Computed values

- Sr/Sn co-substituted wurtzite GaN with cation-site fractions of 8.33% Sr and 8.33% Sn, zero pressure, one Ga40Sr4Sn4N48 SQS: r2SCAN+rVV10 effective coordination number of Ga 3.9, mean bond length of Ga 1.956 Å, effective coordination number of Sr 4.0, mean bond length of Sr 2.383 Å, effective coordination number of Sn 4.1, mean bond length of Sn 2.076 Å
- CaAl2Si2 (P-3m1), r2SCAN structure: LAK + Boltzmann transport with a constant mean free path (remark: not checked against measurements; its Fermi surface is small, so slight doping could change this greatly) transverse orbital magnetoresistance Δρ/ρ (averaged over three axes, with field times mean free path at 100 T nm) 6.7 %, transverse orbital magnetoresistance Δρ/ρ (averaged over three axes, with field times mean free path at 1000 T nm) 290 %, longitudinal orbital magnetoresistance Δρ/ρ (averaged over three axes, with field times mean free path at 100 T nm) 1.8 %, longitudinal orbital magnetoresistance Δρ/ρ (averaged over three axes, with field times mean free path at 1000 T nm) 18 %
- the reaction MoO2Cl2* → MoO2Cl* + Cl* on Mo/N-terminated β-Mo2N(001): rev-vdW-DF2 (remark: this method missed its lab check; it probably has a faster way to split) activation barrier from the adsorbed reactant 0.37 eV, energy of the transition state relative to the gas-phase reactant -5.07 eV
- decomposition of surface-bound CH3CH2OH to surface-bound CH2CH2OH and hydrogen adatom on Cu(111): rev-vdW-DF2 (remark: not checked against measurements) reaction energy (each species adsorbed separately) 0.79 eV
- an adatom of Ti on free-standing monolayer SnO: dielectric-dependent range-separated hybrid r2SCAN (remark: the defect holds the carrier little better than the perfect sheet does; the electrons may not be bound; the same atoms are lower as another defect; an unsure charge correction; such values missed their lab check) transition level above valence band (0/-2) 5.00 eV, transition level below conduction band (0/-2) 0.62 eV, transition level relative to the vacuum level (0/-2) -2.05 eV
- melt-quenched amorphous InGaZnO4 (quench rate 270 K/ps), Ga atom (bonded to 4 O; 3.15 Å from the defect) at an O vacancy holding one H (charge -1; as H on metal; the missing O was bonded to 2 In and 1 Ga; nearest metals In at 1.8 Å, Ga at 2.1 Å, In at 2.4 Å, In at 3.5 Å and Ga at 3.5 Å): r2SCAN (remark: not checked against measurements; a learned potential made the glass; it may ionize in a larger cell; metals trap two of the electrons, and in HSE06 such forms are almost never as stable as charge +1; without the cell's charged background, about 0.2 eV higher per unit of positive charge; with the core hole its sign may differ) initial-state Ga 1s binding-energy shift (relative to its element's mean in the defect-free film) 0.53 eV, initial-state Ga 1s binding-energy shift (relative to the same atom without the defect) -0.07 eV
- cyclo[CH(Si)CHCHCHCH] on Ru/Si-terminated CsCl-type RuSi(110): RPBE//rev-vdW-DF2 (remark: the same calculation in rev-vdW-DF2 missed its lab check; some starts fell apart, so it may be short-lived) formation energy (against SiH4(g), CH4(g) and H2(g)) 6.83 eV
- near-interface oxygen vacancy in a-ZrO2/a-Al2O3, within a-Al2O3, 3.0 Å beyond interface 1, first shell of 3 Al: TASK (remark: one site in one model; a metastable level in HSE06; the same calculation in HSE06 missed its lab check) transition level above valence band of amorphous ZrO2 (+1/0) 3.48 eV
- the aqueous cleavage of the Sn-N bond of Sn(OH)3-NHSn(OH)3 (a cluster model of the oxidised surface of a nitride of Sn) by H2O2 (keeping its O-O bond), 3 further explicit waters, etchant at 1 mol/L, a path on which the metal first binds the new group: LC-ωPBE-D3(BJ)/SMD//B3LYP-D4 (remark: this method missed its lab check; the change with temperature is unreliable; a lower path may exist; the metal has fewer neighbors than in many solids, so may react far more easily than its film; the metal may hold too few waters; ωB97M-V's barriers on metals are below measured ones; forms with a further bridge, which can be much lower, were left out) log10 of the Eyring rate per bond in s⁻¹ (80 °C, 1 mol/L of etchant) -3.2
- gas-phase ion-pair formation e⁻ + SnMe(OH)3 → SnMe(OH)2⁺ + OH⁻ + e⁻: B2GP-PLYP-D3(BJ)//ωB97X-D3(BJ) (remark: not checked against measurements) thermochemical threshold energy at 0 K 9.36 eV
- the aqueous conversion of [Cu(CH5N)(H2O)5]²⁺ (octahedral, doublet, ligand bound by 1 amine N) to [Cu(CH5N)(H2O)4]²⁺ (square pyramidal, doublet, ligand bound by 1 amine N), balanced by liquid water; ligand, in any protonation state: methylamine: LC-ωPBE-D3(BJ)/SMD//B3LYP-D4 with no outer waters (remark: not checked against measurements) standard Gibbs energy change at 25 °C -1.5 kJ/mol
- gas-phase dissociation AlMe2(NiPr2) → AlMe2 + NiPr2: r2SCAN-D4//ωB97X-D3(BJ) (remark: not checked against measurements) bond dissociation energy at 0 K 3.67 eV
- amorphous In-Ga-Zn oxide (In:Ga:Zn = 4:2:3), O atom (neighbours Ga at 1.86 Å (which has 4 O), Ga at 1.87 Å (4 O), In at 2.18 Å (6 O)), defect-free, quenched sample 3, 1 eV broadening, energy scale calibrated to ZnO's measured peak: LAK with a full core hole on r2SCAN geometries (remark: not checked against measurements; a learned potential made the glass) peak cross-section of the O K-edge absorption (1st of 3 peaks) 0.99 Mb, peak cross-section of the O K-edge absorption (2nd of 3 peaks) 1.02 Mb, peak cross-section of the O K-edge absorption (3rd of 3 peaks) 0.38 Mb
- clean Cu2O(111), ordered monolayer of the phosphonic acid C11H23O3P (R-PO(OH)2 → RPO3H* + H*, R = undec-10-enyl, H* on a surface anion): rev-vdW-DF2 (remark: not checked against measurements; a non-stoichiometric surface may be more stable; a small difference, which magnifies errors; at one density or more, not every molecule is bonded to the surface; at one density or more, protons moved, so the layer isn't quite the equation's product; at one density or more, includes a rearrangement of the surface) reaction energy per added molecule (on going from 3.23 to 4.84 per nm², negative if favourable) -2.3 eV
- Σ5 (210)[001] symmetric tilt grain boundary in fluorite CoSi2: r2SCAN (remark: not checked against measurements; a lower structure may exist) grain boundary energy 0.944 J/m², excess volume per area -0.14 Å
- Si–Si cleavage through H3PO4-assisted water attack on Si(SiH3)2(OH)-SiH3 (a molecular model of silicon) in aqueous solution, with 3 extra water molecules treated explicitly, 1 mol L⁻¹ etchant, direct pathway involving no adduct: ωB97M-V/SMD//B3LYP-D4 (remark: this method missed its lab check) gas-phase electronic part of the Gibbs energy barrier at 25 °C 73.1 kJ/mol, continuum solvation part of the Gibbs energy barrier at 25 °C -6.8 kJ/mol, zero-point part of the Gibbs energy barrier at 25 °C 1.1 kJ/mol, thermal enthalpy part of the Gibbs energy barrier at 25 °C -2.8 kJ/mol, entropic (-TΔS) part of the Gibbs energy barrier at 25 °C 60.1 kJ/mol